Calculations on CuRhV6 in Pm-3 with r2SCAN yield a principal EFG component Vzz at the V site of 2.95 ×10²¹ V/m², an EFG asymmetry parameter η at the V site of 0.98, a magnitude of CQ(V) of 3.70 MHz, a maximum vanadium nuclear quadrupole resonance (NQR) frequency of 0.711 MHz, a principal EFG component Vzz at the Rh site of 0.00 ×10²¹ V/m² and a principal EFG component Vzz at the Cu site of 0.00 ×10²¹ V/m². Calculations on trifluorophenylboronic acid in P-1 with r2SCAN+rVV10 yield a principal EFG component Vzz at the B site of 2.99 ×10²¹ V/m², an EFG asymmetry parameter η at the B site of 0.31, a magnitude of CQ(B) of 2.94 MHz and a maximum boron nuclear quadrupole resonance (NQR) frequency of 1.49 MHz. Calculations on Al2Zn2AgCu2 in C2/m with r2SCAN yield a principal EFG component Vzz at the Cu site of -1.18 ×10²¹ V/m², an EFG asymmetry parameter η at the Cu site of 0.81, a magnitude of CQ(Cu) of 6.30 MHz, a maximum copper nuclear quadrupole resonance (NQR) frequency of 3.47 MHz, a principal EFG component Vzz at the Ag site of 2.26 ×10²¹ V/m² and an EFG asymmetry parameter η at the Ag site of 1. With r2SCAN, we obtain for Ga4Pd2RhSr in R-3m a principal EFG component Vzz at the Sr site of 1.17 ×10²¹ V/m², an EFG asymmetry parameter η at the Sr site of 0.00, a magnitude of CQ(Sr) of 8.66 MHz, a maximum strontium nuclear quadrupole resonance (NQR) frequency of 1.44 MHz, a principal EFG component Vzz at the Pd site of -0.93 ×10²¹ V/m² and an EFG asymmetry parameter η at the Pd site of 0.00. Calculations on RaK2Br6 in P-1 with r2SCAN+rVV10 yield a principal EFG component Vzz at the K site of 0.74 ×10²¹ V/m², an EFG asymmetry parameter η at the K site of 0.31, a magnitude of CQ(K) of 1.08 MHz, a maximum potassium nuclear quadrupole resonance (NQR) frequency of 0.547 MHz, a principal EFG component Vzz at the Ra site of 18.4 ×10²¹ V/m² and an EFG asymmetry parameter η at the Ra site of 0.86. Calculations on CuRh2Mg2Sc5 in P4/mbm with r2SCAN yield a principal EFG component Vzz at the Mg site of -0.41 ×10²¹ V/m², an EFG asymmetry parameter η at the Mg site of 0.30, a magnitude of CQ(Mg) of 1.97 MHz, a maximum magnesium nuclear quadrupole resonance (NQR) frequency of 0.581 MHz, a principal EFG component Vzz at the Rh site of -6.09 ×10²¹ V/m² and an EFG asymmetry parameter η at the Rh site of 0.94. With r2SCAN, we obtain for SnPbBa in P3m1 a principal EFG component Vzz at the Ba site of 2.91 ×10²¹ V/m², an EFG asymmetry parameter η at the Ba site of 0.00, a magnitude of CQ(Ba) of 16.6 MHz, a maximum barium nuclear quadrupole resonance (NQR) frequency of 8.30 MHz, a principal EFG component Vzz at the Pb site of -12.3 ×10²¹ V/m² and an EFG asymmetry parameter η at the Pb site of 0.00. Calculations on BaZnSnF6 in P3 with r2SCAN yield a principal EFG component Vzz at the Ba site of -6.40 ×10²¹ V/m², an EFG asymmetry parameter η at the Ba site of 0.00, a magnitude of CQ(Ba) of 36.5 MHz, a maximum barium nuclear quadrupole resonance (NQR) frequency of 18.2 MHz, a principal EFG component Vzz at the Zn site of 4.95 ×10²¹ V/m² and an EFG asymmetry parameter η at the Zn site of 0.00. With r2SCAN, we obtain for Ni3Ba2As4 in Fmmm a principal EFG component Vzz at the Ba site of -7.49 ×10²¹ V/m², an EFG asymmetry parameter η at the Ba site of 0.94, a magnitude of CQ(Ba) of 42.8 MHz, a maximum barium nuclear quadrupole resonance (NQR) frequency of 24.4 MHz, a principal EFG component Vzz at the As site of -12.3 ×10²¹ V/m² and an EFG asymmetry parameter η at the As site of 0.02. With r2SCAN, we obtain for SnPd5Ti6 in Cmmm a principal EFG component Vzz at the Sn site of -13.0 ×10²¹ V/m² and an EFG asymmetry parameter η at the Sn site of 0.06. With r2SCAN, we obtain for NbScYb2O6 in Fm-3m a principal EFG component Vzz at the Yb site of 0.00 ×10²¹ V/m², a principal EFG component Vzz at the Sc site of 0.00 ×10²¹ V/m², a principal EFG component Vzz at the Nb site of 0.00 ×10²¹ V/m², a principal EFG component Vzz at the O site of -2.48 ×10²¹ V/m², an EFG asymmetry parameter η at the O site of 0.00 and a magnitude of CQ(O) of 1.54 MHz. Calculations on AgLaBaSe2S in Cmcm with r2SCAN+rVV10 yield a principal EFG component Vzz at the S site of -5.43 ×10²¹ V/m², an EFG asymmetry parameter η at the S site of 0.94, a magnitude of CQ(S) of 9.11 MHz and a maximum sulfur nuclear quadrupole resonance (NQR) frequency of 5.19 MHz.